LAK on r2SCAN geometries predicts that an O atom (bonded to 4 In at 2.08 to 2.40 Å) in amorphous In-Ga-O with In:Ga = 3:1 (quenched sample no. 7, free of defects) (remark: such values missed their lab check; a learned potential made the glass) has a ¹⁷O NMR quadrupolar coupling parameter C_Q of 2.34 MHz.
PBE0-D3(BJ)//ωB97X-D3(BJ) predicts that the unimolecular decomposition of GaCl₂(NiPr₂)(g) to GaCl(NiPr₂)(g) and Cl(g) (remark: not checked against measurements) has a bond strength (BDE, 0 K) of 4.29 eV.
rev-vdW-DF2 predicts that the reaction Rh(hfac)(CO)2* → Rh(CO)2* + hfac* on Rh(211) precovered with 10.1 H per nm² (1.78 nm² cell, hfac: hexafluoroacetylacetonate) (remark: the barrier may be far too high, as the path may not begin at the reactant's lowest pose; DFT didn't follow the whole path) has a length of the breaking Rh-O bond in the transition state of 2.21 Å, a ν‡ (magnitude of the imaginary frequency, fixed slab) of 78 cm⁻¹, a net Bader charge of the adsorbate at the transition state of -0.82 e and a ZPE correction to Ea,fwd of -0.02 eV.
DFT (r2SCAN) predicts that ZnS (wurtzite), Cd content 50% of cation sites (fully relaxed, single Zn₂₄Cd₂₄S₄₈ SQS, single domain) (remark: not checked against measurements) has a stiffness coefficient C11 of 101 GPa, a stiffness coefficient C12 of 55 GPa, a stiffness coefficient C13 of 45 GPa, a stiffness coefficient C33 of 116 GPa and a stiffness coefficient C44 of 21 GPa.
optB88-vdW//rev-vdW-DF2 predicts that H loss from adsorbed SiH₂I₂ to give SiHI₂* and H* on the Co/Si termination of CoSi(100) after preadsorption of 4.3 PF₃/nm² (surface cell area 1.17 nm²) (remark: the same calculation in rev-vdW-DF2 missed its lab check on clean surfaces' barriers; it binds differently on the clean surface; the clean surface's value is doubtful) has a transition-state energy relative to that on the clean surface, both referenced to the gas phase of 1.25 eV.
r2SCAN+rVV10 on r2SCAN geometries predicts that one impact of a neutral 25 eV Ne atom on (2×1)-reconstructed silicon (100) surface with one chlorine atom bonded to each dimer atom (along the normal, straight-in line passing 1.91 Å from Si (z = −1.2 Å) and 0.14 Å from Si (z = −2.5 Å), z from the top, slab at 0 K, when the projectile feels its largest force) (remark: not checked against measurements; one trajectory, not a mean) has a potential energy with respect to the substrate at rest and the projectile at infinite separation of 16.09 eV.
r2SCAN+rVV10 predicts that an N atom (in C4H10N; bonded to 2 C, and to Hf of the surface) of the adsorbed product of the step SiH2(NEt2)2 → SiH2(NEt2)* + NEt2* on clean (1̄11)-oriented monoclinic HfO₂ surface (coverage = 0.76/nm2) (remark: the product may have lower forms) has a N-C bond distance of 1.46 Å, a d(N–Hf_surf) of 2.07 Å and a vertical position with respect to the top non-H surface atom prior to adsorption of 1.3 Å.
hybrid DFT (HSE06) gives the carbon–calcium complex (C_{Al}–Ca_{Al}) in corundum (Al₂O₃) (charge -3, spin 1/2, about C1 symmetry, nucleus: Ca with 6 O at 2.06 to 2.40 Å and 1 C at 2.75 Å, part of the defect, 2.75 Å from the atom with the most spin) (remark: the isotropic part lacks core polarization) an isotropic ⁴³Ca hyperfine coupling a of 0.59 MHz and an anisotropic ⁴³Ca hyperfine constant b (A∥ = a + 2b) of -0.13 MHz.